Calculated properties

According to r²SCAN+rVV10, the etch step (*O)3SiF + ClF3(g) → (*O)2SiF2 + *OClF2 (ClF3 breaking the Si-O back bond) on low-cristobalite SiO2(101) surface with 4.9 F per 100 Å² (lateral cell size: 1.63 nm²) (remark: not checked against measurements) has a pre-reaction adsorption energy (negative = favorable) of -0.37 eV.

At the rev-vdW-DF2//r²SCAN+rVV10 level, the etch step F2(g) → F (on a further Si) + F (on its neighbour Ge and a further Si), with the surface's Ge-Si parted (the first reaction of F2 near the Si-Ge back bond of (*Ge)2SiF2; once the site has reacted with 1 F2; Ge in place of two of the site's Si neighbours) on Si(100)-(2×1), with one F on each dimer atom (1.18 nm² cell) (remark: not checked against measurements) shows a pre-reaction adsorption energy, negative for a bound state of -0.10 eV and a product energy with respect to the separated reactants of -5.47 eV.